{"formula": "interstitial H in amorphous In-Ga-Sn oxide (In:Ga:Sn = 1:1:1)", "case": "mean over sites", "xc": "DFT-HSE06", "remark": "a learned potential made the glass; probably too shallow; leaves out levels buried in the valence band, so may be too shallow", "Kohn-Sham eigenvalue of the occupied H state minus E_CBM (q = -1) [eV]": -1.85}